{"formula": "tetragonal GaSrBa2O", "sg": "P4/mmm, tetragonal", "xc": "HISS", "elastic constant C33 [GPa]": 75.48, "elastic constant C44 [GPa]": 28.06, "Poisson's ratio (Hill average)": 0.237, "longitudinal speed of sound in a polycrystal [km/s]": 3.752, "transverse speed of sound in a polycrystal [km/s]": 2.203, "elastic Debye temperature [K]": 232.9}
{"formula": "CuGaTe2", "case": "(110) film, about 8 Å thick, with Se for the outermost Te", "xc": "hybrid DFT (HSE06)", "theoretical band gap [eV]": 1.73}
{"formula": "trigonal ordered Mg0.5Cd0.5S0.75Te0.25(11-20)", "sg": "P3m1, trigonal", "case": "10.5 Å film", "xc": "DFT (r2SCAN)", "electron affinity [eV]": 3.58}
{"formula": "cubic FeMnAs(110)", "sg": "F-43m, cubic", "case": "3.8 Å film", "xc": "PBEsol+DMFT", "largest lasting moment of a d shell in the paramagnet [μB]": 3.104, "largest instantaneous moment of a d shell [μB]": 3.387}
{"formula": "rhombohedral ordered Cd0.2Zn0.8Se0.2Te0.8(11-20)", "sg": "R3m, rhombohedral", "case": "8.6 Å film", "xc": "hybrid DFT (HSE06)", "surface energy [J/m²]": 0.22}
{"formula": "hexagonal Al6Sr5", "sg": "P-6m2, hexagonal", "case": "substitutional hafnium on the strontium site (HfSr) (14-fold site), 1 in 20", "xc": "r2SCAN+SOC", "substitution energy [eV]": 0.79}
{"formula": "orthorhombic Cd3S2Te(010)", "sg": "Fdd2, orthorhombic", "case": "6.4 Å film", "xc": "hybrid DFT (HSE06)", "ionization energy [eV]": 6.25}
{"formula": "WRu3Ge4", "sg": "R3", "case": "neutral Ge-on-W antisite, 32-atom cell, from the pure elements", "xc": "OFR2", "remark": "doubtful: it includes the strain energy of another functional's geometry", "formation energy [eV]": 1.24}